rev-vdW-DF2 run on β-Si3N4(0001) with 6.0 NH2 and 6.0 NH per nm², band of the Si-N stretch of NH2 bonded to Si (2 modes per cell) at the reacting site before the step N-HfCl(NH2)2* + NH3 → N-Hf(NH2)3* + HCl (earlier: HfCl4 binds at N-H and loses Cl as HCl, then NH3 replaces the grafted group's Cl with NH2, releasing HCl (twice)), 1.5 nm² cell finished: mean length of the bonds involved in the stretch = 1.744 Å
r2SCAN+rVV10 run on amorphous SiO2 surface model (OH coverage = 4.1 nm⁻²), band of the antisymmetric Si-O stretch of O bonded to two Si (one mode per cell) at the reacting site after the step O-H* + SiMe3(OEt) → O-SiMe2(OEt)* + CH4, in-plane cell area of 1.5 nm² (remark: one small patch, and a learned potential made the glass; the product may have lower forms) finished: mean length of the bonds involved in the stretch = 1.619 Å, Cartesian harmonic force constant k coupling the two atoms along their bond = 26.0 eV/Å²
DFT (PBEsol) run on amorphous InGaZnO4 with 6.9 OH per nm², band of the O-H stretch of OH bonded to Ga and In (one mode per cell) at the reacting site after the step O-H* + O-SiH2(NEt2)* → (O)2SiH2* + HNEt2 (earlier: SiH2(NEt2)2 binds at O-H and loses NEt2 as HNEt2), 1.2 nm² cell (remark: one small patch, and a learned potential made the glass; the product may have lower forms) finished: mean length of the bonds involved in the stretch = 0.975 Å
r2SCAN+rVV10 run on (2×1)-O on Mo(110), 0.5 ML, threefold hollow adsorption, band of the symmetric N-H stretch of NH2 bonded to Mo and N (one mode per cell) at the reacting site after the step N2H4 → NHNH2* + H* (N2H4 dissociates at a bond to H), in-plane cell area of 1.1 nm² (remark: the product may have lower forms) finished: mean length of the bonds involved in the stretch = 1.022 Å, Cartesian harmonic force constant k coupling the two atoms along their bond = 38.0 eV/Å²
r2SCAN+rVV10 run on Si(111), with one H on each top Si atom, band of the C-C stretch of CH3 bonded to C (mixed with the N-C stretch of CH2 bonded to C and N; the lower in wavenumber of 2 such; 3 modes per cell) at the reacting site after the step Si-H* + Hf(NEtMe)4 → Si-Hf(NEtMe)3* + HNEtMe, 1.2 nm² cell (remark: the product may have lower forms) finished: mean length of the bonds involved in the stretch = 1.526 Å, Cartesian harmonic force constant k coupling the two atoms along their bond = 17.5 eV/Å², portion of the band attributable to the stated motion = 31 %
DFT (PBEsol) run on clean (111) surface of rhodium, band of the C-H stretch of CH3 bonded to two Rh (the lower in wavenumber of 2 such; one mode per cell) at the reacting site after the step OMe* → O* + CH3* (earlier: OMe is adsorbed alone), in-plane cell area of 1.0 nm² (remark: the product may have lower forms) finished: mean length of the bonds involved in the stretch = 1.173 Å
rev-vdW-DF2 run on Ir(111), with a quarter layer of O in fcc hollows (2×2), band of the C-H stretch of CH bonded to two C and Ir (the lower in wavenumber of 2 such; one mode per cell) at the reacting site after the step RuCp2 → Ru(C5H5)* + C5H5*, 1.0 nm² cell (remark: the product may have lower forms) finished: mean length of the bonds involved in the stretch = 1.097 Å
r2SCAN+rVV10 run on clean (0001) surface of ruthenium, band of the C-C stretch of CH bonded to two C (mixed with the bend of CH bonded to two C and Ru; C-C stretch of CH bonded to two C and Ru; one mode per cell) at the reacting site before the step C5H5* + H* → CpH (earlier: CpH dissociates at a bond to H), in-plane cell area of 1.0 nm² finished: mean length of the bonds involved in the stretch = 1.445 Å, Cartesian harmonic force constant k coupling the two atoms along their bond = 23.9 eV/Å², portion of the band attributable to the stated motion = 44 %
r2SCAN+rVV10 run on clean monoclinic WO3(001) surface, band of the Mo-Cl stretch of Cl bonded to Mo (mixed with the W-O stretch of O bonded to Mo and W; one mode per cell) at the reacting site after the step MoO2Cl2 → MoO2Cl* + Cl*, in-plane cell area of 1.1 nm² (remark: the product may have lower forms) finished: mean length of the bonds involved in the stretch = 2.230 Å, Cartesian harmonic force constant k coupling the two atoms along their bond = 18.2 eV/Å², portion of the band attributable to the stated motion = 69 %
DFT (PBEsol) run on Ge(111) with each topmost Ge atom capped by a single H, band of the Ge-H stretch of GeH bonded to three Ge (5 modes per cell) at the reacting site before the step Ge-H* + MoO2Cl2 → Ge-MoO2Cl* + HCl, in-plane cell area of 1.2 nm² finished: mean length of the bonds involved in the stretch = 1.553 Å
DFT (PBEsol) run on amorphous Al2O3 surface model (OH coverage = 7.2 nm⁻²), band of the Al-O stretch of OH bonded to Al and Hf (one mode per cell) at the reacting site after the step O-H* + HfCl4 → O-HfCl3* + HCl, in-plane cell area of 1.1 nm² (remark: one small patch, and a learned potential made the glass; other bonds also changed, which the equation doesn't show; the product may have lower forms) finished: mean length of the bonds involved in the stretch = 1.821 Å
DFT (PBEsol) run on hydroxylated monoclinic HfO2(-111) with terminal and bridging OH densities of 2.3 and 2.3 nm⁻² respectively, band of the antisymmetric Hf-O stretch of O bonded to three Hf (mixed with the skeletal bend at Hf bonded to seven O; antisymmetric Hf-O stretch of O bonded to two Hf; one mode per cell) at the reacting site before the step (O)2HfCl2* + H2O → (O)2HfCl(OH)* + HCl (earlier: HfCl4 binds at O-H and loses Cl as HCl, then the grafted group loses Cl as HCl to another O-H), in-plane cell area of 1.3 nm² finished: mean length of the bonds involved in the stretch = 2.048 Å